DFT results

crystal & symmetry & system & functional & static k value \\
\hline
MgZn4S3Te2 & Imm2 & +2% uniaxial strain along [100] & r2SCAN & 9.4 \\